Simulation summary

According to ωB97M-V/SMD//B3LYP-D4, the aqueous oxidation of the Si-Si bond of Si(OH)3-Si(GeH3)3 (a cluster model of SiGe) by H2O2 (3 further explicit waters, etchant at 1 mol/L, multistep oxidation) (remark: this method missed its lab check; in ωB97M-V/SMD it lies below a neighboring minimum, so is no barrier from that side) has a ΔG_TS1 referenced to the separate reactants (Si–O bond making and H transfer, T = 25 °C) of 66.4 kJ mol⁻¹. At the rev-vdW-DF2 level, the surface step acac* → CH3C(O)CHC(CH2)O* + H* on the Al-terminated Ni2Al3(10-11) surface (acac: acetylacetonate) (remark: this method missed its lab check) shows an ETS − EIS, with the adsorbed reactant as initial state of 0.81 eV. At the rev-vdW-DF2 level, Rh(CH2CHCH2)3 adsorbed on the Rh(111) surface precovered with 3.2 × 10^14 CH2CHCH2/cm² (surface cell area 1.57 nm²) (remark: this method missed its lab check on clean surfaces; it may split as it lands; it binds differently on the clean surface) shows a change in adsorption energy relative to the clean surface (positive = weaker binding) of 1.37 eV. At the r2SCAN level, an O vacancy near the interface of amorphous Al2O3 on amorphous SiO2 (5.2 Å into the amorphous Al2O3 from interface 1) (remark: one site in one model; the glass itself may hold the carrier; includes a wider rearrangement of the stack; the carrier is trapped on other atoms nearby; the same calculation in HSE06 missed its lab check) shows a trap energy ET − EV for the 0/-2 transition, with respect to the a-Al2O3 valence band of 4.32 eV. At the r2SCAN level, amorphous indium gallium oxide (In:Ga = 1:1 in atomic ratio) with interstitial hydrogen (Fermi energy at EC, chemical potential set by ½H2) (remark: a learned potential made the glass; the activation energy is too high, to judge by measurements) shows a σ(E_f,min + Em,LR) over samples, q = +1 of 0.12 eV. At the r2SCAN+rVV10 level, wurtzite Zn0.67Mg0.33O with gallium substituted on 8.33% of cation sites and a compensating cation-vacancy concentration of 4.17% of cation sites (zero stress, single Zn26Mg16Ga4O48 SQS, homogeneous polarization switching via the nonpolar h-BN-like phase) shows a cell volume per cation at the saddle point of 22.72 Å^3, a c/a ratio at the transition state of 1.424 and a theoretical band-gap energy (at the transition state) of 1.9 eV. At the rev-vdW-DF2 level, the band of the C-C stretch of CH bonded to two C and Mo (mixed with the bend of CH bonded to two C and two Mo; the highest in wavenumber of 3 such; 2 modes per cell) at the reacting site after the step aniline → NHPh* + H* (aniline dissociates at a bond to H) on clean Mo(110) (cell area 1.1 nm²) (remark: not checked against measurements; the product may have lower forms) shows an IIR per cell (E ⊥ surface) of 1.5 km/mol. At the r2SCAN level, an In atom (bonded to 5 O; 3.85 Å from the defect) at an O vacancy holding one H (charge +1; as H on metal; the missing O was bonded to 1 In and 2 Ga; nearest metals Ga at 1.7 Å, Ga at 2.1 Å, In at 2.5 Å, Ga at 3.0 Å and Zn at 3.6 Å) in amorphous phase of In-Ga-Zn-O with 3:2:1 cation stoichiometry (remark: such values missed their lab check, which had only other elements; a learned potential made the glass) shows an indium-115 quadrupolar coupling C_Q of 206 MHz and a quadrupole asymmetry parameter η of 0.47. At the r2SCAN level, B in an interstice of the coincidence-type interphase boundary between (110)-oriented tetragonal WSi2 and (0001)-oriented, Ta-terminated WC-type TaN (one solute per 0.71 nm² of interface, lattice-matched at 4:9 surface cells with a 0.2° twist, mismatch strain of 3.1% and 2.3% taken up by TaN) (remark: this method missed its lab check; an idealized interface, with no sites tried inside the TaN; the host has moments that may be an artifact; the conductor would break within itself first) shows a Rice-Wang change in work of separation per solute atom, solute on the TaN fracture surface (negative if embrittling) of -0.74 eV and a change in Griffith work of interfacial separation due to the solute, per unit area, solute on the TaN free surface after cleavage of -0.17 J m-2. According to HSE06, an N vacancy near the interface of SiO2 on Si3N4 (model 2) (depth 4.9 Å from interface 2 into amorphous Si3N4, site bonded to 3 Si, EF at VBM(a-Si3N4), relative to gas-phase N2 molecules) (remark: one site in one model; its rebonding leaves an atom further out short of a bond; not checked against measurements) has an E^f (q = +3) of -1.48 eV. According to rev-vdW-DF2, the band of the C-C stretch of CH3 bonded to C (mixed with the skeletal bend at C bonded to three C and Pt; skeletal bend at Pt bonded to seven C and two Ru; one mode per cell) at the reacting site after the step Pt(MeCp)Me3 → Pt(MeCp)Me2* + Me* on Ru(0001), with a quarter layer of O in hcp hollows (2×2) (1.0 nm² cell) (remark: the product may have lower forms) has an average bond length for the stretching mode of 1.491 angstrom. At the RPBE level, O diffusion along the Σ5 (210)[001] symmetric tilt grain boundary in fcc Ag (remark: the same calculation in r2SCAN missed its lab check) shows a barrier to interstitial diffusion of O along [001] of 0.17 eV and a barrier to interstitial diffusion of O along [1-20] of 0.21 eV. At the PBEsol level, an isolated W adatom on Cu(111) whose top layer contains Ru at a fraction of 1/4 (remark: the adatom is metastable, as it's lower once it enters or rearranges the surface; the added element's arrangement is assumed) shows an energy change upon incorporation by exchange with a surface atom of -2.190 eV. According to PBEsol, In_5 on unpassivated Ge(100) p(2×2) (buckled-dimer reconstruction) (most stable cluster geometry obtained, surface reaction not included) (remark: the same calculation in r2SCAN+rVV10 missed its lab check; may include a change of the surface itself; a cluster changed between flat and heaped in this method; the flat form isn't level) has an adatom detachment energy (one atom, final state an isolated adatom) of 0.34 eV. According to ωB97X-D3(BJ), the transition state of the gas-phase protolysis Nb(CH3)3Cl2 + N2H4 → Nb(NH2NH)(CH3)3Cl + HCl (singlet path) has a H-Cl distance (forming bond) of 1.49 angstrom and a Mayer bond order of the forming H-Cl bond of 0.63. At the LAK with a full core hole on r2SCAN geometries level, an O atom (neighbours Ga at 1.79 Å (which has 4 O), Ga at 1.84 Å (4 O), In at 2.23 Å (6 O)) in melt-quenched amorphous InGaZnO4 (quench rate 3 K/ps) (melt-quench model no. 5, without defects, 1 eV smearing, energy calibration from the experimental ZnO peak position) (remark: not checked against measurements; a learned potential made the glass) shows a maximum cross-section σ_max of the 1st of 3 O K-edge absorption peaks of 0.81 Mb, an O K-edge absorption cross section at the 2nd of 3 peaks of 0.95 Mb and a photoabsorption cross-section σ at the 3rd of 3 O K-edge peaks of 0.34 Mb. At the RPBE at r2SCAN's lattice level, the H-Li pair (H_i–Li_Al) in AlN (charge +1, Cs symmetry, local vibrational mode: the only one, mainly a stretch of N-H) (remark: the ground state's spin is unsure) shows a ν_harm of 3487 cm⁻¹. According to r2SCAN, cubic BaSnO3 (Pm-3m) (cubic perovskite, [111] uniaxial-stress tensile loading, transverse and shear stresses relaxed) (remark: past the first instability in r2SCAN) has a strain perpendicular to both the pulling direction and [1-10] at 27.5% axial extension of -3.8 %, a strain perpendicular to both the pulling direction and [1-10] at 30% axial extension of -3.9 %, a strain perpendicular to both the pulling direction and [1-10] at 32.5% axial extension of -4.1 %, a strain perpendicular to both the pulling direction and [1-10] at 35% axial extension of -4.2 %, a strain perpendicular to both the pulling direction and [1-10] at 37.5% axial extension of -4.3 % and a strain perpendicular to both the pulling direction and [1-10] at 40% axial extension of -4.5 %. At the r2SCAN level, substitutional Sb on the Al site (Sb_Al) in cubic Mo3Al (Pm-3n) shows a Sb Bader charge of -0.60 e, a μ(Sb) of 0 μ_B, a relaxation volume of 5.7 Å^3 and a closest Sb-Mo contact of 2.82 angstrom. According to r2SCAN+rVV10//rev-vdW-DF2, Ni(tmeda) adsorbed on Ni/Si-terminated NiSi(010) (axes b < a < c) (tmeda: tetramethylethylenediamine) (remark: the same calculation in rev-vdW-DF2 missed its lab check) has a ΔEf [Ni(s), CH4(g), NH3(g), H2(g) reference] of 3.84 eV. At the r2SCAN+rVV10//rev-vdW-DF2 level, the CH3CHCH2N(CH3)CH3* → CH3N(CH3)CH2CHCH2* + H* step on a θ-CuAl2(101) slab with mixed Al/Cu termination (remark: not checked against measurements) shows a reaction energy E_rxn, non-interacting separate adsorbates of -0.04 eV. At the HSE06 level, substitutional Ti on the Zr site (Ti_Zr) in orthorhombic ZrO2 (Pca21) (remark: this charge state isn't settled) shows a nearest-neighbor Ti-O distance (charge state -4) of 2.15 angstrom and a distance of the Ti atom from the lattice site, charge -4 of 0.09 angstrom. At the PBE0-D3(BJ)//ωB97X-D3(BJ) level, the gas-phase reaction Mo(CO)5 + SiH3NHSiH3 → MoH(N(SiH3)2)(CO)5 (second reactant: a molecular model of an imide bridge; surface modeled: silicon nitride) (remark: not checked against measurements; the path may end in a higher isomer of the product) shows an enthalpy change from reactants to products at 298 K of 30.0 kJ mol⁻¹. According to DD-r2SCAN, the Ti-Li pair (Ti_Mg–Li_Mg) in MgO (lowest-energy structure taken separately for each charge) (remark: not checked against measurements) has a (-/0) defect level above the top of the valence band of 6.43 eV, a pressure coefficient of the (0/-1) transition level relative to the valence band maximum of 21 meV/GPa and a pressure derivative of the (0/-1) level depth below the conduction-band minimum of 44 meV/GPa.